Within r²SCAN, Ti2Pt2GaSb (I-42d) (remark: without LO-TO splitting) is found to have a highest optical phonon frequency at Γ of 286 cm⁻¹. ZrIr2Zn (P4/mmm) (+0.75% (110) biaxial strain) was studied in PET-OMat-S (machine-learned potential), where its lowest Γ-point phonon frequency excluding acoustic modes (imaginary reported as negative) equals 112.7 cm⁻¹.